tetragonal Hf2MnFe5B2 (P4/mbm) was studied in r2SCAN, where its volume equals 11.8 Å³ per atom.